Calculated properties

interstitial O in amorphous InGaZnO4 (cooling rate of 3 × 10¹² K/s), charge -2, as an oxide ion, with O bonded to Ga at 2.00 Å, Ga at 2.01 Å, In at 2.13 Å, In at 2.28 Å by r²SCAN (remark: a learned potential made the glass) => highest local vibrational mode frequency of the defect (harmonic, frozen host) 568 cm-1, net charge on that O (Bader partitioning) -1.32 e